Within PBEsol+D3(BJ), a neutral missing Si atom (VSi) (site 2 of 5) in 15R-SiC (Si-rich environment, 70 atoms per supercell) (remark: doubtful: it includes the strain energy of another functional's geometry) is found to have an E_form of 8.45 eV. Within PBE, a neutral missing Mg atom (VMg) (6-fold site) in Mg₂SiGeO₆ in Cm (30-atom simulation cell, with respect to the elemental phases) is found to have an E_form of 7.96 eV. A neutral Hf self-interstitial (Hfᵢ) in HfTe₂ in P3̄m1 ((0001) biaxial strain ε = +1.2%, 27-atom cell, Te-rich limit) was studied in PBE+D3(BJ), where its E_form equals 1.92 eV. A neutral missing Sn atom (VSn) (site 2 of 2) in Sn₃N₄ in P31c (N-rich environment, 28 atoms per supercell) was studied in PBEsol, where its E_form equals 9.00 eV. Within MACE-MPA-0 (machine-learned potential), a neutral missing S atom (VS) (next to 1 Hg and 3 Zn) in Hg₂Zn₃S₂Te₃ in Cm (30-atom simulation cell, with respect to the elemental phases) is found to have an E_form of 1.46 eV. A neutral Pt-on-Cu antisite (PtCu) in L1₁-ordered PtCu (Pt-rich environment, 32 atoms per supercell) was studied in PET-OMat-S (machine-learned potential), where its E_form equals -0.07 eV. Within PBEsol, a neutral C vacancy in Zr2CSn MAX phase in P63/mmc (32-atom cell, from the pure elements) is found to have an E_form of 3.14 eV. A neutral O vacancy (site 2 of 2) in IrO2 in Cmmm (under +1% of biaxial strain in the (110) plane, 24-atom cell, O-rich) was studied in MACE-MPA-0 (machine-learned potential), where its E_form equals 3.90 eV. A neutral P self-interstitial (Pᵢ) in Al₂BP₃ in I4̄m2 (30-atom simulation cell, with respect to the elemental phases) was studied in PBEsol, where its E_form equals 0.37 eV. A neutral Sn-on-Ge antisite (SnGe) in SnGeSeTe in R3m (28-atom simulation cell, with respect to the elemental phases) was studied in revTPSS (remark: doubtful: it includes the strain energy of another functional's geometry), where its E_form equals -0.29 eV. Within PBEsol, a neutral missing Cd atom (VCd) (next to 4 Se) in BeCd₃S₂Se₂ in P3m1 (32-atom simulation cell, with respect to the elemental phases) (remark: doubtful) is found to have an E_form of 2.82 eV. A neutral Te-on-S antisite in Hf2SSe2Te in P3m1 (under +1.2% of biaxial strain in the (0001) plane (on the ordered crystal's own axes), 24-atom cell, from the pure elements) was studied in PBE+D3(BJ), where its E_form equals 1.37 eV. A neutral missing Y atom (VY) in YC₆ in P6₃/mmc (C-rich environment, 42 atoms per supercell) was studied in PET-OMAD-S (machine-learned potential), where its E_form equals 0.03 eV. Within PBEsol, a neutral missing O atom (VO) (site 1 of 3) in thortveitite-type Y₂Si₂O₇ (33-atom simulation cell, with respect to the elemental phases) is found to have an E_form of 6.14 eV. A neutral missing Pd atom (VPd) in Ti₂IrPdSi₄ in Pm (32-atom simulation cell, with respect to the elemental phases) was studied in r2SCAN, where its E_form equals 0.93 eV. A neutral Si-on-Pt antisite (SiPt) (site 1 of 4) in Zr₃TiPt₄Si₄ in Pm (24-atom simulation cell, with respect to the elemental phases) was studied in PET-MAD-S 1.6 (machine-learned potential), where its E_form equals 1.88 eV. A neutral missing O atom (VO) (site 4 of 4) in Ge₃SiO₈ in C2 (24-atom simulation cell, with respect to the elemental phases) was studied in SevenNet-0 (machine-learned potential), where its E_form equals 3.46 eV. A neutral missing Al atom (VAl) in wurtzite AlN in P6₃mc (Al-rich environment, 36 atoms per supercell) was studied in LDA (remark: doubtful: it includes the strain energy of another functional's geometry), where its E_form equals 10.14 eV. Within MACE-MPA-0+D3(BJ) (machine-learned potential), a neutral Cd-on-Ti antisite (site 1 of 2) in MgCdTi2O6 in R3 (40-atom cell, from the pure elements) is found to have an E_form of 8.96 eV. A neutral missing Ga atom (VGa) in In₂GaAlO₆ in R3 (40-atom simulation cell, with respect to the elemental phases) was studied in PBE, where its E_form equals 8.69 eV. Within r2SCAN, a neutral missing vanadium atom (Va_V) in TaNbVN₃ in Amm2 (30-atom simulation cell, with respect to the elemental phases) (remark: doubtful: it includes the strain energy of another functional's geometry) is found to have an E_form of 4.32 eV. Within rev-vdW-DF2, a neutral Si self-interstitial (Siᵢ) in Ti₂CoNiSi₈ in Cmmm (24-atom simulation cell, with respect to the elemental phases) (remark: doubtful: it includes the strain energy of another functional's geometry) is found to have an E_form of 0.00 eV. Within rev-vdW-DF2, a neutral Sn-on-Pt antisite in SnPt2Se6 in P-3m1 (36-atom cell, from the pure elements) is found to have an E_form of 0.02 eV. A neutral N vacancy (next to 3 Hf and 3 Ti) in TiHfCN in R3m (32-atom cell, from the pure elements) was studied in PET-OMat-S (machine-learned potential), where its E_form equals 3.35 eV.